Simulation summary

Q: What does r²SCAN+rVV10 give for HgCd2Se3 (space group Cc)?
A: The mean electron mass is 0.06 m_e.

Q: What does r²SCAN+rVV10 give for C13H13NO (space group P-1)?
A: The mean electron mass is 3.20 m_e.

Task: estimate the r²SCAN+rVV10 result for ordered SnSe0.75S0.25 (space group Pmn2_1).
Answer: mean electron mass 0.19 m_e

Q: What does DFT (r2SCAN) give for Ba2YbCmO6 (space group Fm-3m)?
A: The mean electron mass is 0.69 m_e.